Simulation summary

With DFT-HSE06, we obtain for the V_Zr defect in monoclinic ZrO2 (P21/c) (total spin moment of 0 μB in the -2 charge state and 1 μB in the -3 charge state, with a metastable structure in the -3 charge state) (remark: one charge is never the lowest (negative U); from an extrapolated curve; such values missed their lab check) a ΔE_rel at q = -2, initial geometry q = -3 of 3.17 eV and a ΔE_rel at q = -3, initial geometry q = -2 of 4.25 eV.